Computed values

Au6 Ni1 Rb4 Si2 in R-3m, No. 166 by PBE => largest spin moment on one atom 0.000 μB